When LiCa$_3$NbN$_4$ (space group P-1) (gap: HSE06, wavelength: 800, thickness: 500) is calculated with r2SCAN with independent particles and HSE06's gap, the spread of the absorption onset energy E$_{onset}$ between polarisations is 0.16 eV, the absorption coefficient at 800 nm is 0.00 per μm, the maximum theoretical power conversion efficiency (PCE) of a solar absorber layer 500 nm thick is 2.0 %, the IPA optical dielectric constant is 5.32 and the Abbe number is 12.9.